First-principles data

formula, system, functional, remark, intrinsic-atomic-orbital (IAO) charge of Si (ground state) [e]
Si0.75Ge0.25(001)/SiO2 heterostructure with the Si0.75Ge0.25 epitaxially strained to Si, Si atom (bonded to 3 Si at 2.34 to 2.47 Å; 2.1 Å from the defect's centre; 5.2 Å into the Si0.75Ge0.25 from the interface) at a Ge vacancy (charge 0; 6.3 Å into the Si0.75Ge0.25 from the interface) in a stack, HSE06 hybrid DFT, one small model of the interface; the alloy is an ordered stand-in, 0.01
4H-SiC slab with SiO2-covered polar surfaces, Si atom (bonded to 3 C at 1.84 to 1.85 Å and 1 F at 1.84 Å; bonded to the added F; 0.9 Å into the 4H-SiC from the interface at the Si face (0001) of 4H-SiC) at an O vacancy with added F (charge +1; 0.9 Å into the amorphous SiO2 from the interface at the Si face (0001) of 4H-SiC) in a stack, HSE06 hybrid DFT, one small model of the interface, 1.25